{"formula": "S4 Si1 Sr2", "sg": "P21/m", "xc": "r2SCAN", "r2SCAN-calculated ε_inf": 4.43}